Calculated properties

- Si (space group Fd-3m), interstitial Co at the 90° Shockley partial, Burgers vector 1/6⟨112⟩, line along ⟨110⟩, glide plane (111), core structure: glide set, with the single-period reconstruction, one defect per 15.4 Å of line: r²SCAN (remark: not checked against measurements) bulk defect level (+1/0) above E<sub>v</sub> 0.55 eV
- SiC (silicon carbide) (space group P6<sub>3</sub>mc, hexagonal), C-site O at the Si core of the vacancy-type Frank partial dislocation, 4H polytype, b = 1/4[0001], line direction ⟨11-20⟩, fault plane (0001), lowest-energy core found, one defect every 12.3 Å along the line: r²SCAN (remark: not checked against measurements) charge transition level ε(+2/+1) at the dislocation core, relative to the bulk VBM 0.60 eV, charge transition level ε(+1/0) at the dislocation core, relative to the bulk VBM 1.03 eV, bulk defect level (+2/+1) above E<sub>v</sub> 1.70 eV, bulk defect level (+1/0) above E<sub>v</sub> 1.97 eV
- GaN (gallium nitride) (space group P6<sub>3</sub>mc, hexagonal), Cd_Ga at the perfect basal screw dislocation, Burgers vector 1/3⟨11-20⟩, line along ⟨11-20⟩, core structure: shuffle set, in the middle of a six-membered ring, one defect per 12.7 Å of line: r²SCAN (remark: not checked against measurements) charge transition level ε(0/-1) at the dislocation core, relative to the bulk VBM 0.64 eV, bulk defect level (0/-1) above E<sub>v</sub> 0.23 eV
- BAs (boron arsenide) (space group F-43m, cubic), Au_B substitutional defect at a 30° Shockley partial with As core, Burgers vector 1/6⟨112⟩, line along ⟨110⟩, glide plane (111), core structure: glide set, with its core atoms paired along the line, one defect per 13.5 Å of line: r²SCAN (remark: not checked against measurements) charge transition level ε(0/-2) at the dislocation core, relative to the bulk VBM 0.67 eV, bulk defect level (+1/0) above E<sub>v</sub> 0.11 eV, bulk defect level (0/-1) above E<sub>v</sub> 0.53 eV, bulk defect level (-1/-2) above E<sub>v</sub> 1.12 eV
- GaAs (space group F-43m), Sn on Ga's site at the As core of the 90° Shockley partial, Burgers vector 1/6⟨112⟩, line along ⟨110⟩, glide plane (111), core structure: glide set, with the double-period reconstruction, one defect per 16.0 Å of line: r²SCAN (remark: not checked against measurements; includes the potential of a charged line, which depends on the cell) charge transition level ε(+1/-1) at the dislocation core, relative to the bulk VBM 0.35 eV, charge transition level ε(-1/-2) at the dislocation core, relative to the bulk VBM 0.50 eV, charge transition level ε(-2/-3) at the dislocation core, relative to the bulk VBM 0.70 eV
- InP (space group F-43m), Cu on In's site at the P core of the 30° Shockley partial, Burgers vector 1/6⟨112⟩, line along ⟨110⟩, glide plane (111), core structure: glide set, with its core atoms paired along the line, one defect per 16.7 Å of line: r²SCAN (remark: not checked against measurements) bulk defect level (0/-1) above E<sub>v</sub> 0.20 eV, bulk defect level (-1/-2) above E<sub>v</sub> 0.51 eV
- C (space group Fd-3m), Co on C's site at the Lomer edge dislocation, Burgers vector 1/2⟨110⟩, line along ⟨110⟩, glide plane (001), core structure: 5/7 ring, one defect per 10.1 Å of line: HSE06 on r2SCAN geometries (remark: not checked against measurements; the crystal between the cell's cores is strongly sheared) bulk defect level (0/-1) above E<sub>v</sub> 3.27 eV, bulk defect level (-1/-2) above E<sub>v</sub> 4.59 eV
- BN (space group F-43m), Ti on B's site at the perfect screw dislocation, Burgers vector 1/2⟨110⟩, line along ⟨110⟩, lowest core structure found, one defect per 10.2 Å of line: r²SCAN (remark: not checked against measurements) charge transition level ε(+1/0) at the dislocation core, relative to the bulk VBM 2.55 eV, bulk defect level (+1/0) above E<sub>v</sub> 2.91 eV, bulk defect level (0/-1) above E<sub>v</sub> 4.84 eV